Simulation summary

r2SCAN meta-GGA predicts that tetragonal CaPt4Si2 (P4_2/mnm) has an ε″ (interband, 0.5 eV) of 69, an ε″ (interband, 0.75 eV) of 43, an ε″ (interband, 1 eV) of 23, an ε″ (interband, 1.25 eV) of 17, an ε″ (interband, 1.5 eV) of 16 and an ε″ (interband, 2 eV) of 22.

r²SCAN+rVV10 predicts that trigonal CsTbGeBr6 (P312) has a shortest Ge–Br bond length of 2.80 Å, a shortest Tb–Br bond length of 2.80 Å and a shortest Cs–Br bond length of 3.56 Å.

r2SCAN meta-GGA gives cubic TaMn4Zn (F-43m) an average atomic basin volume of tantalum from Bader analysis of 16.0 Å^3, an average atomic basin volume of manganese from Bader analysis of 12.6 Å^3 and an average atomic basin volume of zinc from Bader analysis of 13.5 Å^3.

r2SCAN meta-GGA predicts that tetragonal La2MnCu3Ge4 (P-4m2) has an avg. Bader charge (La) of 1.54 e, an avg. Bader charge (Mn) of 0.52 e, an avg. Bader charge (Cu) of -0.28 e and an avg. Bader charge (Ge) of -0.69 e.

HSE06 hybrid DFT gives triclinic C2H20CuLi2N6O22P6 (P-1) a computed Eg of 4.11 eV.

r2SCAN meta-GGA predicts that orthorhombic YCuMgSe3 (Cmcm) has a principal EFG component Vzz at the Y site of 2.92 ×10²¹ V/m², an asymmetry parameter η of the Y EFG tensor of 0.05, a principal EFG component Vzz at the Cu site of 1.39 ×10²¹ V/m², an asymmetry parameter η of the Cu EFG tensor of 0.30, a size of the Cu NMR quadrupolar coupling CQ of 7.39 MHz and a position of the highest-frequency peak in the copper NQR spectrum of 3.75 MHz.

r2SCAN meta-GGA gives CaYGa (P63/mmc) a shortest Y–Ga bond length of 2.99 Å and a nearest-neighbour Ca–Ca distance of 3.37 Å.

r2SCAN meta-GGA gives monoclinic SrPt2SnSb (P2_1/m) a reflectivity for light of wavelength 450 nm of 45 %, a reflectivity for light of wavelength 550 nm of 54 %, a reflectivity for light of wavelength 633 nm of 62 % and a reflectivity for light of wavelength 650 nm of 63 %.

r2SCAN meta-GGA gives tetragonal Ba2MgPt4Sn3 (P-4m2) a ρλ figure of merit along the worst transport axis of 26.0 ×10⁻¹⁶ Ω m².

r2SCAN meta-GGA predicts that Ra4Au (Pm-3m) has a computed band gap with SOC of 0.00 eV.

r²SCAN+U gives cubic Tl2CdMoF6 (Fm-3m) a DOS at EF with SOC of 0.16 per eV per atom.

r2SCAN meta-GGA gives 2H-LiTaSe2 (P63/mmc) an energy spacing of the two uppermost valence bands of 0.57 eV.

HSE06 hybrid DFT predicts that Ca2GaGeAs (P21/m) has a computed minimum vertical gap between the valence and conduction bands of 0.92 eV, a computed band gap with SOC of 0.23 eV and a computed Eg^dir (with SOC) of 0.92 eV.

r2SCAN meta-GGA predicts that monoclinic Pd8SbSe2 (C2/m) has a reflectivity for light of wavelength 450 nm of 50 %, a reflectivity for light of wavelength 550 nm of 55 %, a reflectivity for light of wavelength 633 nm of 60 % and a reflectivity for light of wavelength 650 nm of 61 %.

r2SCAN meta-GGA gives hexagonal TiMo2GaC2 (P6_3/mmc) a reflectivity for light of wavelength 450 nm of 50 %, a reflectivity for light of wavelength 550 nm of 47 %, a reflectivity for light of wavelength 633 nm of 50 % and a reflectivity for light of wavelength 650 nm of 49 %.

r²SCAN+rVV10 predicts that monoclinic BaCa2PbI8 (P2/m) has a computed minimum vertical gap between the valence and conduction bands of 3.28 eV and a computed band gap with SOC of 2.59 eV.